DFT results

* GaIn₃P₃As (space group #8): SevenNet-0 (machine-learned potential) mean atomic volume 25.6 Å3/atom